First-principles data

tetragonal TaPd₂Cu(100) in I4/mmm, tetragonal, 7.7 Å film by r2SCAN → surface energy per unit area 2.29 J/m²
monoclinic Ca₂Pd₂Au₃(001) in C2/m, monoclinic, 12.8 Å film by r2SCAN → surface energy per unit area 1.14 J/m²
tetragonal Li₂Cu₂TiS₄(001) in I4̄2m, tetragonal, 11.2 Å film by r2SCAN → surface energy per unit area 0.44 J/m²
Hf2PSe in R3m, (11-20) surface, 7.2 Å film by HSE06 (remark: doubtful: it includes the strain energy of another functional's geometry) → surface energy per unit area 1.31 J/m²
orthorhombic NiCuAl(001) in Cmcm, orthorhombic, 7.6 Å film by PET-OMat-S (machine-learned potential) → surface energy per unit area 1.80 J/m²
trigonal HgSnS(112̄0) in P3m1, trigonal, 5.9 Å film by HSE06 (remark: doubtful: it includes the strain energy of another functional's geometry) → surface energy per unit area 0.05 J/m²
orthorhombic Zr₂Co₃Si₄(110) in Cmce, orthorhombic, 7.2 Å film by HSE06 (remark: doubtful: it includes the strain energy of another functional's geometry) → surface energy per unit area 2.44 J/m²
rhombohedral Y₄Ag₂InGa(112̄0) in R3̄m, rhombohedral, 12.8 Å film by r2SCAN+D3(BJ)-ATM → surface energy per unit area 1.22 J/m²
LaRu2SiAs in I4mm, (100) surface, 12.6 Å film by PET-OMAD-S (machine-learned potential) → surface energy per unit area 1.78 J/m²
monoclinic PdAuSn₆Sb₂(100) in C2, monoclinic, 11.6 Å film by LDA (remark: doubtful: it includes the strain energy of another functional's geometry) → surface energy per unit area 0.47 J/m²
tetragonal CoCu₂(001) in I4/mmm, tetragonal, 11.0 Å film by r2SCAN (remark: doubtful: it includes the strain energy of another functional's geometry) → surface energy per unit area 1.79 J/m²
Zn2GaNO2 in Cmc21, (100) surface, 14.4 Å film by HISS (remark: doubtful: it includes the strain energy of another functional's geometry) → surface energy per unit area 0.88 J/m²
Ti5IrGa2 in I4/mmm, (100) surface, 6.8 Å film by MS1 (remark: doubtful: it includes the strain energy of another functional's geometry) → surface energy per unit area 1.98 J/m²
tetragonal IrCo₂Al(110) in P4/mmm, tetragonal, 3.7 Å film by LDA (remark: doubtful: it includes the strain energy of another functional's geometry) → surface energy per unit area 3.28 J/m²
monoclinic Sc₂Pt₂Ga₃Al(010) in Cm, monoclinic, 6.3 Å film by r2SCAN → surface energy per unit area 1.70 J/m²
orthorhombic Cs₂PdTe₂(010) in Immm, orthorhombic, 16.4 Å film by SevenNet-0 (machine-learned potential) → surface energy per unit area 0.17 J/m²